Task: estimate the HSE06 on r2SCAN+rVV10 geometries result for B3-type ZnO with Mg at 66.7% cation-site occupancy (relaxed lattice parameters and positions (zero stress), one Mg32Zn16O48 SQS, no configurational averaging) (remark: this method missed its lab check).
Answer: theoretical bandgap energy (counting any defect levels) 4.0 eV

Task: estimate the HSE06 on r2SCAN+rVV10 geometries result for monolayer ZrSe2 on monolayer GaSe (parallel, AbbA CaB stacking) (sites labeled bottom to top, uppercase for anions and lowercase for cations, strained to the same lattice parameter) (remark: not checked against measurements).
Answer: theoretical bandgap energy 1.1 eV

Q: What does HSE06 on r2SCAN+rVV10 geometries give for antipolar Pbca ZrO2 co-doped with 6.25% Y and 6.25% Sc on the cation sublattice and charge-compensated by 3.12% vacancies on the O sublattice (relaxed lattice parameters and positions (zero stress), one Zr28Y2Sc2O62 SQS, no configurational averaging) (remark: not checked against measurements)?
A: The theoretical bandgap energy (counting any defect levels) is 5.1 eV.

Q: What does HSE06 give for Lu/Ta co-substituted ZrO2 (monoclinic, P21/c) with cation fractions of 3.12% and 3.12%, respectively (relaxed lattice parameters and positions (zero stress), one Zr30LuTaO64 SQS, no configurational averaging) (remark: not checked against measurements)?
A: The theoretical bandgap energy (counting any defect levels) is 5.2 eV.

Task: estimate the PBEsol result for Ce-alloyed polar Pca2₁ Hf0.5Zr0.5O2 with Ce on 6.25% of cation sites (film orientation (001), -1% biaxial strain, Hf15Zr15Ce2O64 simulation cell, one quasi-random structure) (remark: not checked against measurements).
Answer: theoretical bandgap energy (counting any defect levels) 2.1 eV

Task: estimate the HSE06 on r2SCAN+rVV10 geometries result for Ca-Zr co-doped wurtzite GaN with 16.7% Ca and 16.7% Zr on the cation sites (stress-free, single Ga32Ca8Zr8N48 special quasirandom structure, lowest-barrier path found without constraints for polarization reversal in 48 formula units).
Answer: theoretical bandgap energy (at the transition state) 2.8 eV

Task: estimate the HSE06 on r2SCAN+rVV10 geometries result for scandium-doped wurtzite AlN (16.7% of cation sites) with dopants only in alternate basal planes (zero stress, Al40Sc8N48 supercell, homogeneous polarization switching via the layered hexagonal phase).
Answer: theoretical bandgap energy (at the transition state) 3.8 eV

Q: What does r²SCAN give for tetragonal (P42/nmc) HfO2 doped with Si on 6.25% of the cation sites, plus uncompensated vacancies on 1.56% of the O sites (relaxed lattice parameters and positions (zero stress), one Hf30Si2O63 SQS, no configurational averaging) (remark: not checked against measurements; the tetragonal cell is distorted, and is tetragonal only on average)?
A: The theoretical bandgap energy (counting any defect levels) is 1.9 eV.

Q: What does HSE06 on r2SCAN+rVV10 geometries give for orthorhombic antipolar Hf0.5Zr0.5O2 (space group No. 61, Pbca) containing aluminum on 6.25% of its cation sites and charge-balancing oxygen vacancies on 1.56% of its O sites (relaxed lattice parameters and positions (zero stress), one Hf15Zr15Al2O63 SQS, no configurational averaging) (remark: not checked against measurements)?
A: The theoretical bandgap energy (counting any defect levels) is 5.3 eV.

Q: What does HSE06 on r2SCAN+rVV10 geometries give for tetragonal (P42/nmc) ZrO2 with Y on 12.5% of the cation sites and compensating vacancies on 3.12% of the O sites, with the dopants filling adjacent cation planes in turn, normal to the polar phase's c axis (stress-free, Zr28Y4O62 cell) (remark: not checked against measurements)?
A: The theoretical bandgap energy (counting any defect levels) is 5.6 eV.

Task: estimate the r²SCAN result for antipolar Pbca-Hf0.5Zr0.5O2 with 3.12% of the host cations replaced by germanium (relaxed lattice parameters and positions (zero stress), one Zr16Hf15GeO64 SQS, no configurational averaging) (remark: not checked against measurements).
Answer: theoretical bandgap energy (counting any defect levels) 4.0 eV

Q: What does HSE06 give for tetragonal (P42/nmc) ZrO2 with N on 3.12% of the anion sites and F on 3.12% of the anion sites (Zr32O60N2F2 supercell, cell shape and volume relaxed to zero stress) (remark: not checked against measurements)?
A: The theoretical bandgap energy (counting any defect levels) is 5.2 eV.